DFT results

compound & theory & result \\
\hline
tetragonal XeIF₇(112) with a hexagonal V₂AlC(0001) overlayer & r2SCAN+rVV10 & shortest distance across the interface 2.02 Å; interfacial dipole energy -1.67 eV \\
P-62m TaN(10-11) on Fm-3m Cs2ZrCl6(100) & r2SCAN+rVV10 & shortest distance across the interface 2.64 Å; interfacial dipole energy 1.68 eV \\
orthorhombic P₂O₅(100) with a cubic Nb₃Au(100) overlayer & r2SCAN+rVV10 & shortest distance across the interface 2.27 Å; interfacial dipole energy 0.58 eV \\
trigonal Nd₂O₂Se(011̄1) with a tetragonal YSi₂(001) overlayer & r2SCAN+rVV10 & shortest distance across the interface 1.72 Å; interfacial dipole energy 1.33 eV \\
C2/m TaAs2(20-1) on P-4m2 Ga2AsP(100) [zincblende (110)] & r2SCAN+rVV10 & shortest distance across the interface 2.33 Å; interfacial dipole energy 0.97 eV \\
tetragonal CaHI(001) with an orthorhombic Hf₃AlN(001) overlayer & r2SCAN+rVV10 & shortest distance across the interface 3.05 Å; interfacial dipole energy 0.53 eV \\
cubic VFeSb(100) with a TiSi₂(010) (Cmcm) overlayer & r2SCAN+rVV10 & shortest distance across the interface 2.24 Å; interfacial dipole energy 1.61 eV \\
cubic C(111) with a cubic MgO(100) overlayer & r2SCAN+rVV10 & shortest distance across the interface 1.48 Å \\
hexagonal BeO(101̄0) with a monoclinic Ni₃Sn₄(100) overlayer & r2SCAN+rVV10 & shortest distance across the interface 1.93 Å; interfacial dipole energy 0.72 eV \\
cubic CdS(110) with a monoclinic CuAl(001) overlayer & r2SCAN+rVV10 & shortest distance across the interface 2.28 Å; interfacial dipole energy -0.19 eV \\
rhombohedral RbNdO₂(101̄4) with a cubic ErMg(100) overlayer & r2SCAN+rVV10 & shortest distance across the interface 2.16 Å; interfacial dipole energy 2.76 eV \\
orthorhombic ScAlN₂(010) [wurtzite (10-10)] with a rhombohedral PdCoO₂(011̄2) overlayer & r2SCAN+rVV10 & shortest distance across the interface 2.01 Å; interfacial dipole energy 2.18 eV \\
orthorhombic KAs(001) with a hexagonal TaSi₂(101̄0) overlayer & r2SCAN+rVV10 & shortest distance across the interface 2.55 Å; interfacial dipole energy 2.74 eV \\
P6222 TaGe2(0001) on P3121 Te(10-10) & r2SCAN+rVV10 & shortest distance across the interface 2.63 Å; interfacial dipole energy -0.21 eV \\
tetragonal Zr₃GeO₈(101) with a hexagonal Cr₂AlC(0001) overlayer & r2SCAN+rVV10 & shortest distance across the interface 1.95 Å; interfacial dipole energy 1.78 eV \\
orthorhombic Ca₂Ge(011) with an orthorhombic Cu₂SnTe₃(010) overlayer & r2SCAN+rVV10 & shortest distance across the interface 2.39 Å; interfacial dipole energy 1.96 eV \\
rhombohedral RbIO₃(112̄0) with a trigonal TiTe₂(0001) overlayer & r2SCAN+rVV10 & shortest distance across the interface 3.08 Å; interfacial dipole energy 0.05 eV \\
cubic Si(100) with a tetragonal InGaAs₂(001) [zincblende (100)] overlayer & r2SCAN+rVV10 & shortest distance across the interface 2.41 Å; interfacial dipole energy -0.84 eV \\
hexagonal BaAgSb(112̄0) with a cubic Cr(110) overlayer & r2SCAN+rVV10 & shortest distance across the interface 2.67 Å; interfacial dipole energy 1.42 eV \\
rhombohedral KErTe₂(101̄4) with a cubic ScPt₃(110) overlayer & r2SCAN+rVV10 & shortest distance across the interface 2.61 Å; interfacial dipole energy 1.46 eV \\
trigonal GaAsO₄(0001) with a hexagonal Zr₂InN(0001) overlayer & r2SCAN+rVV10 & shortest distance across the interface 2.04 Å; interfacial dipole energy -0.14 eV \\
Fm-3m HfN(100) on P4/nmm BiOF(001) & r2SCAN+rVV10 & shortest distance across the interface 2.05 Å; interfacial dipole energy -1.34 eV \\
rhombohedral RbSmSe₂(101̄4) with a tetragonal TaRu(101) overlayer & r2SCAN+rVV10 & shortest distance across the interface 2.67 Å; interfacial dipole energy 2.04 eV \\
rhombohedral CuInO₂(011̄2) with an orthorhombic NiB(111) overlayer & r2SCAN+rVV10 & shortest distance across the interface 1.36 Å; interfacial dipole energy 0.66 eV \\
rhombohedral InGaZnO₄(112̄0) with an orthorhombic W₂C(010) overlayer & r2SCAN+rVV10 & shortest distance across the interface 1.96 Å; interfacial dipole energy 0.70 eV \\
cubic Li₂Se(111) with a hexagonal Ti₃AlC₂(0001) overlayer & r2SCAN+rVV10 & shortest distance across the interface 2.64 Å; interfacial dipole energy 3.00 eV \\
6H SiC(0001)B with a hexagonal Lu(0001) overlayer & r2SCAN+rVV10 & shortest distance across the interface 2.34 Å; interfacial dipole energy -0.69 eV \\
rhombohedral CrBr₃(0001) with a hexagonal LaGa₂(0001) overlayer & r2SCAN+rVV10 & shortest distance across the interface 2.90 Å; interfacial dipole energy -2.24 eV \\
cubic CdTe(110) with a cubic Ta(110) overlayer & r2SCAN+rVV10 & shortest distance across the interface 2.78 Å; interfacial dipole energy 1.09 eV \\
orthorhombic AgCuS(100) with a cubic Co₂MnSi(111) overlayer & r2SCAN+rVV10 & shortest distance across the interface 2.25 Å; interfacial dipole energy -0.85 eV \\
cubic Bi₁₂GeO₂₀(100) with a tetragonal Pd₄Se(001) overlayer & r2SCAN+rVV10 & shortest distance across the interface 2.07 Å \\
Im-3m Nb(110) on Pnma CaSnO3(001) & r2SCAN+rVV10 & shortest distance across the interface 2.07 Å; interfacial dipole energy 1.34 eV \\